Calculated properties

β-Si$_{3}$N$_{4}$, $\mathrm{As_{Si}}$ defect, charge 0, spin 1/2, about Cs symmetry, nucleus: As with 4 N at 1.84 to 1.93 Å, part of the defect and with the most spin by DFT-HSE06 (remark: this charge is never the stable one; the isotropic part lacks core polarization; in a test radical the isotropic part was over 25% off the all-electron value) → Fermi contact hyperfine constant of ⁷⁵As 5068 MHz, axial hyperfine interaction parameter b for ⁷⁵As (where A∥ = a + 2b) 53.7 MHz
α-quartz SiO2 (space group P3221), As on Si's site next to interstitial H, charge -1, spin 1/2, about C1 symmetry, nucleus: As with 3 O at 1.87 to 1.98 Å, part of the defect and with the most spin by DFT-HSE06 (remark: this charge is never the stable one; the isotropic part lacks core polarization; in a test radical the isotropic part was over 25% off the all-electron value) → Fermi contact hyperfine constant of ⁷⁵As 129 MHz, axial hyperfine interaction parameter b for ⁷⁵As (where A∥ = a + 2b) 289 MHz
monoclinic HfO2 (space group P21/c), As on Hf's site, charge -2, spin 1/2, about C1 symmetry, nucleus: As with 2 O at 1.85 to 1.86 Å, part of the defect and with the most spin by r2SCAN on HSE06 geometries (remark: this charge is never the stable one; the isotropic part lacks core polarization; in a test radical the isotropic part was over 25% off the all-electron value) → Fermi contact hyperfine constant of ⁷⁵As -106 MHz, axial hyperfine interaction parameter b for ⁷⁵As (where A∥ = a + 2b) 285 MHz
zinc blende GaAs (space group #216), nearest-neighbor $\mathrm{V_{Ga}}$–$\mathrm{H_{i}}$ pair, charge 0, spin 1, about Cs symmetry, nucleus: As with 4 Ga at 2.45 to 2.47 Å, 4.04 Å from the atom with the most spin, mean of 2 alike by r2SCAN on HSE06 geometries (remark: the ground state is unsure; the isotropic part lacks core polarization; in a test radical the isotropic part was over 25% off the all-electron value) → Fermi contact hyperfine constant of ⁷⁵As 8.56 MHz, axial hyperfine interaction parameter b for ⁷⁵As (where A∥ = a + 2b) 8.46 MHz
diamond cubic Si (space group #227), $\mathrm{As_{i}}$ defect, charge 0, spin 1/2, about Cs symmetry, nucleus: As with 3 Si at 2.27 to 2.71 Å, part of the defect and with the most spin by PBEsol on HSE06 geometries (remark: the isotropic part lacks core polarization; in a test radical the isotropic part was over 25% off the all-electron value) → Fermi contact hyperfine constant of ⁷⁵As 9.92 MHz, axial hyperfine interaction parameter b for ⁷⁵As (where A∥ = a + 2b) 102 MHz
monoclinic ZrO$_{2}$ (space group #14), $\mathrm{As_{O}}$ defect, charge 0, spin 1/2, on the O site with 3 Zr at a mean 2.09 Å, about C1 symmetry, nucleus: As with 4 Zr at 2.49 to 2.83 Å and 3 O at 2.60 to 2.81 Å, part of the defect and with the most spin by DFT-HSE06 (remark: this charge is never the stable one; the isotropic part lacks core polarization; in a test radical the isotropic part was over 25% off the all-electron value) → Fermi contact hyperfine constant of ⁷⁵As 23.0 MHz, axial hyperfine interaction parameter b for ⁷⁵As (where A∥ = a + 2b) 222 MHz
4H-SiC (space group P63mc), As on Si's site next to a vacancy of Si, 4H polytype, charge -2, spin 1/2, on the quasi-cubic site of Si and the quasi-cubic site of Si, about C1 symmetry, nucleus: As with 4 C at 1.81 to 1.96 Å, part of the defect, 4.87 Å from the atom with the most spin by DD-PBE0 on HSE06 geometries (remark: the isotropic part lacks core polarization) → Fermi contact hyperfine constant of ⁷⁵As 3.28 MHz, axial hyperfine interaction parameter b for ⁷⁵As (where A∥ = a + 2b) 0.73 MHz
alpha-Al2O3 (space group R-3c), As on Al's site, charge +1, spin 1/2, about C3 symmetry, nucleus: As with 6 O at 1.93 to 2.00 Å, part of the defect and with the most spin by PBEsol on HSE06 geometries (remark: this charge is never the stable one; the isotropic part lacks core polarization; in a test radical the isotropic part was over 25% off the all-electron value) → Fermi contact hyperfine constant of ⁷⁵As 7477 MHz, axial hyperfine interaction parameter b for ⁷⁵As (where A∥ = a + 2b) 1.45 MHz
alpha-GaN, $\mathrm{As_{N}}$ defect, charge +1, spin 1/2, about C1 symmetry, nucleus: As with 4 Ga at 2.28 to 2.36 Å, part of the defect and with the most spin by PBEsol on HSE06 geometries (remark: the isotropic part lacks core polarization; in a test radical the isotropic part was over 25% off the all-electron value) → Fermi contact hyperfine constant of ⁷⁵As 0.42 MHz, axial hyperfine interaction parameter b for ⁷⁵As (where A∥ = a + 2b) 115 MHz
wurtzite ZnO, $\mathrm{As_{O}}$ defect, charge +1, spin 1, about C1 symmetry, nucleus: As with 4 Zn at 2.35 to 2.47 Å, part of the defect and with the most spin by r2SCAN on HSE06 geometries (remark: the isotropic part lacks core polarization; in a test radical the isotropic part was over 25% off the all-electron value) → Fermi contact hyperfine constant of ⁷⁵As -63.8 MHz, axial hyperfine interaction parameter b for ⁷⁵As (where A∥ = a + 2b) -102 MHz